Calculated properties

Task: estimate the r2SCAN+rVV10 result for AlCl3 adsorbed on a full inhibitor layer of butanethiol (bound by BuSH → C4H9S* + ½ H2; 6.1 per nm²), less one molecule per cell, on clean Cu(111) surface (1.48 nm² supercell) (remark: the adsorbed precursor has a lower state, perhaps behind a barrier).
Answer: closest Al···H contact, Al of the molecule to H of an inhibitor 2.11 Å, h(Al) of the precursor above the uppermost heavy atom of the unperturbed layer 1.0 Å and Bader charge of the adsorbate 0.01 e

Q: What does r2SCAN+rVV10 give for isopropoxodimethylaluminium adsorbed on a full inhibitor layer of butanethiol (bound by BuSH → C4H9S* + ½ H2; 5.7 per nm²), less one molecule per cell, on clean Ru(0001) surface (1.57 nm² supercell)?
A: The closest Al···H contact, Al of the molecule to H of an inhibitor is 3.18 Å, the h(Al) of the precursor above the uppermost heavy atom of the unperturbed layer is 1.3 Å and the Bader charge of the adsorbate is 0.01 e.